DFT results

## Na₃Ag₃ZnF₈ (No. 166)
r2SCAN shifted to the HSE06 gap results
E_onset (direct absorption, α = 1/μm): 4.43 eV
calculated onset–gap separation (E_onset − E_gap): 0.68 eV
E_onset (direct absorption, α = 10/μm): 6.53 eV
direct-transition absorption coefficient α(589 nm): 0.00 per μm
ideal solar cell efficiency for a 0.5 μm thick absorber with direct absorption only: 0.0 %

## NaTiSbO₅ (No. 15)
r2SCAN shifted to the HSE06 gap results
E_onset (direct absorption, α = 1/μm): 5.16 eV
calculated onset–gap separation (E_onset − E_gap): 0.64 eV
E_onset (direct absorption, α = 10/μm): 5.70 eV
direct-transition absorption coefficient α(589 nm): 0.00 per μm
ideal solar cell efficiency for a 0.5 μm thick absorber with direct absorption only: 0.0 %

## C₅H₁₂BaCl₂O₁₁P₂ (No. 12)
r2SCAN+rVV10 shifted to the HSE06 gap results
E_onset (direct absorption, α = 1/μm): 6.36 eV
calculated onset–gap separation (E_onset − E_gap): 0.40 eV
E_onset (direct absorption, α = 10/μm): 7.25 eV
direct-transition absorption coefficient α(589 nm): 0.00 per μm
ideal solar cell efficiency for a 0.5 μm thick absorber with direct absorption only: 0.0 %

## RbKNp₂Cl₈ (No. 2)
r2SCAN+rVV10 shifted to the HSE06 gap results
E_onset (direct absorption, α = 1/μm): 3.95 eV
calculated onset–gap separation (E_onset − E_gap): 0.19 eV
E_onset (direct absorption, α = 10/μm): 5.11 eV
direct-transition absorption coefficient α(589 nm): 0.00 per μm
ideal solar cell efficiency for a 0.5 μm thick absorber with direct absorption only: 0.2 %

## CsErSnI6 (P312)
r2SCAN+rVV10 shifted to the HSE06 gap results
remark: 4f levels left out
E_onset (direct absorption, α = 1/μm): 3.51 eV
calculated onset–gap separation (E_onset − E_gap): 0.00 eV
E_onset (direct absorption, α = 10/μm): 3.60 eV
direct-transition absorption coefficient α(589 nm): 0.00 per μm
ideal solar cell efficiency for a 0.5 μm thick absorber with direct absorption only: 1.2 %

## In2UBr4Cl2 (C2/m)
r2SCAN+U shifted to the HSE06 gap results
E_onset (direct absorption, α = 1/μm): 2.97 eV
calculated onset–gap separation (E_onset − E_gap): 0.13 eV
E_onset (direct absorption, α = 10/μm): 4.52 eV
direct-transition absorption coefficient α(589 nm): 0.00 per μm
ideal solar cell efficiency for a 0.5 μm thick absorber with direct absorption only: 3.6 %

## YbCO3 (Pmmn)
r2SCAN shifted to the HSE06 gap results
E_onset (direct absorption, α = 1/μm): 3.35 eV
calculated onset–gap separation (E_onset − E_gap): 0.05 eV
E_onset (direct absorption, α = 10/μm): 3.49 eV
direct-transition absorption coefficient α(589 nm): 0.00 per μm
ideal solar cell efficiency for a 0.5 μm thick absorber with direct absorption only: 2.0 %

## LaGaV2O8 (P-3m1)
r2SCAN shifted to the HSE06 gap results
E_onset (direct absorption, α = 1/μm): 5.14 eV
calculated onset–gap separation (E_onset − E_gap): 0.25 eV
E_onset (direct absorption, α = 10/μm): 5.22 eV
direct-transition absorption coefficient α(589 nm): 0.00 per μm
ideal solar cell efficiency for a 0.5 μm thick absorber with direct absorption only: 0.0 %

## Tl₆PbCl₈ (No. 148)
r2SCAN shifted to the HSE06 gap + SOC results
E_onset (direct absorption, α = 1/μm): 3.64 eV
calculated onset–gap separation (E_onset − E_gap): 0.04 eV
E_onset (direct absorption, α = 10/μm): 3.70 eV
direct-transition absorption coefficient α(589 nm): 0.00 per μm
ideal solar cell efficiency for a 0.5 μm thick absorber with direct absorption only: 0.7 %

## NaAgTcF₆ (No. 163)
r2SCAN shifted to the HSE06 gap results
E_onset (direct absorption, α = 1/μm): 4.08 eV
calculated onset–gap separation (E_onset − E_gap): 0.06 eV
E_onset (direct absorption, α = 10/μm): 4.17 eV
direct-transition absorption coefficient α(589 nm): 0.00 per μm
ideal solar cell efficiency for a 0.5 μm thick absorber with direct absorption only: 0.0 %

## TlSO₂Cl (No. 4)
r2SCAN+rVV10 shifted to the HSE06 gap results
E_onset (direct absorption, α = 1/μm): 3.58 eV
calculated onset–gap separation (E_onset − E_gap): 0.08 eV
E_onset (direct absorption, α = 10/μm): 3.65 eV
direct-transition absorption coefficient α(589 nm): 0.00 per μm
ideal solar cell efficiency for a 0.5 μm thick absorber with direct absorption only: 0.9 %

## MgMn₂(PO₄)₂F₂ (No. 2)
r2SCAN+U shifted to the HSE06 gap results
E_onset (direct absorption, α = 1/μm): 3.44 eV
calculated onset–gap separation (E_onset − E_gap): 0.12 eV
E_onset (direct absorption, α = 10/μm): 3.90 eV
direct-transition absorption coefficient α(589 nm): 0.00 per μm
ideal solar cell efficiency for a 0.5 μm thick absorber with direct absorption only: 1.2 %

## Rb₃Tm₂BiTe₆ (No. 12)
r2SCAN+rVV10 shifted to the HSE06 gap results
remark: 4f levels left out
E_onset (direct absorption, α = 1/μm): 2.98 eV
calculated onset–gap separation (E_onset − E_gap): 0.24 eV
E_onset (direct absorption, α = 10/μm): 2.98 eV
direct-transition absorption coefficient α(589 nm): 0.00 per μm
ideal solar cell efficiency for a 0.5 μm thick absorber with direct absorption only: 4.3 %

## CsBa₂UO₅ (No. 71)
r2SCAN+U shifted to the HSE06 gap results
E_onset (direct absorption, α = 1/μm): 4.96 eV
calculated onset–gap separation (E_onset − E_gap): 1.54 eV
E_onset (direct absorption, α = 10/μm): 5.46 eV
direct-transition absorption coefficient α(589 nm): 0.00 per μm
ideal solar cell efficiency for a 0.5 μm thick absorber with direct absorption only: 0.3 %

## FePaGe2O8 (I-4m2)
r2SCAN+U shifted to the HSE06 gap results
E_onset (direct absorption, α = 1/μm): 3.67 eV
calculated onset–gap separation (E_onset − E_gap): 0.07 eV
E_onset (direct absorption, α = 10/μm): 3.78 eV
direct-transition absorption coefficient α(589 nm): 0.00 per μm
ideal solar cell efficiency for a 0.5 μm thick absorber with direct absorption only: 0.6 %

## C₂₂H₁₈Cl₂N₂Pd (No. 2)
r2SCAN+rVV10 shifted to the HSE06 gap results
E_onset (direct absorption, α = 1/μm): 4.08 eV
calculated onset–gap separation (E_onset − E_gap): 0.23 eV
E_onset (direct absorption, α = 10/μm): 4.69 eV
direct-transition absorption coefficient α(589 nm): 0.00 per μm
ideal solar cell efficiency for a 0.5 μm thick absorber with direct absorption only: 0.1 %